With PBEsol on HSE06 geometries, we obtain for a Ta–vacancy defect pair (Ta_Sn–V_Sn) in rutile tin(IV) oxide (#136) (charge -2, spin 1/2, about C1 symmetry, nucleus: Sn with 6 O at 1.93 to 2.12 Å, 2.1 Å from the atom with the most spin) (remark: the isotropic part lacks core polarization) an a_iso(¹¹⁹Sn) of 222 MHz and an axial component b of the tin-119 hyperfine tensor (A∥ = A_iso + 2b) of 4.70 MHz.